Compound, Space group, Theory, Remark, Result
ordered InP0.25As0.5Sb0.25, #160, M08-HX, -, theoretical bandgap 2.1 eV
LiRuF6, R-3, HSE06, without LO-TO splitting, ω_max(Γ) 690 cm^-1
CaCu2Zn3, P6/mmm, HISS, -, theoretical bandgap 0.0 eV
Zr2CSb, P63/mmc, PBEsol, -, minimum optical phonon frequency ω_min at the Γ point (imaginary modes negative) 80.37 cm^-1